Simulation summary

S-decorated O vacancy near the interface of amorphous SiO2 on amorphous InGaZnO4 (interface model 2), 6.6 Å into the amorphous InGaZnO4 from interface 1 by HSE06 (remark: one site in one model; a nearby site is lower; a lower state of another sort isn't counted; a lower structure may be missing; not checked against measurements) → energy gain on capture of a free S atom (positive if bound) without change of the charge state +2 3.74 eV, dissociation energy for release of a free S atom, E_F = E_VBM of a-InGaZnO4 3.74 eV, E_b(S) at E_F = midgap of a-InGaZnO4 (vs. free S atom, E_b > 0 means bound) 3.74 eV